First-principles data

According to r2SCAN meta-GGA, Fe6TeO12 in R-3, #148 has a mass density of 5.57 g/cm3, an energy above the convex hull of competing phases of 61 meV atom⁻¹ and a cohesive energy per atom of 4.89 eV/atom.
At the HSE06 hybrid DFT level, Ac5Ge8 in Fdd2, #43 shows a mass density of 7.82 g/cm3 and an energy above the convex hull of competing phases of -20 meV atom⁻¹.
At the r2SCAN+U level, Mn2ThO6 in P-31m, #162 shows a mass density of 6.83 g/cm3 and an energy above the convex hull of competing phases of -23 meV atom⁻¹.
According to r2SCAN meta-GGA, Ag2PdAl in P4mm, #99 has a mass density of 9.17 g/cm3, an energy above the convex hull of competing phases of 27 meV atom⁻¹, a cohesive energy per atom of 3.79 eV/atom and a total DOS at the Fermi energy of 0.28 per eV per atom.
According to r2SCAN meta-GGA, Mn17Co10SnSi8 in I4/mmm has a mass density of 7.47 g/cm3, an energy above the convex hull of competing phases of 60 meV atom⁻¹, a cohesive energy per atom of 4.28 eV/atom and a total DOS at the Fermi energy of 0.32 per eV per atom.
At the r2SCAN meta-GGA level, Nb2V4O9 in Cc shows a mass density of 5.51 g/cm3, an energy above the convex hull of competing phases of 65 meV atom⁻¹ and a cohesive energy per atom of 6.40 eV/atom.
At the r2SCAN+rVV10 level, WSbO5 in P1, #1 shows a mass density of 7.33 g/cm3, an energy above the convex hull of competing phases of 17 meV atom⁻¹ and a cohesive energy per atom of 5.62 eV/atom.
According to optB88-vdW, TiMnFeGa in F-43m, #216 has a mass density of 7.51 g/cm3, an energy above the convex hull of competing phases of 22 meV atom⁻¹ and a total DOS at the Fermi energy of 1.18 per eV per atom.
At the r2SCAN meta-GGA level, Ho2Fe2Sn2C in C2/m (no spin) shows a mass density of 8.97 g/cm3 and a total DOS at the Fermi energy of 0.593 per eV per atom.
At the r2SCAN meta-GGA level, MnScZrS4 in Imma, #74 shows a mass density of 3.57 g/cm3, an energy above the convex hull of competing phases of 32 meV atom⁻¹, a cohesive energy per atom of 5.28 eV/atom and a total DOS at the Fermi energy of 0.31 per eV per atom.
At the r2SCAN+rVV10 level, Si5O6N4H4 in I-4, #82 shows a mass density of 1.59 g/cm3, an energy above the convex hull of competing phases of 55 meV atom⁻¹ and a cohesive energy per atom of 5.50 eV/atom.
At the r2SCAN+rVV10 level, Ag2Cu2O2(SeO3) in P-1, #2 shows a mass density of 6.55 g/cm3, an energy above the convex hull of competing phases of 60 meV atom⁻¹ and a cohesive energy per atom of 3.77 eV/atom.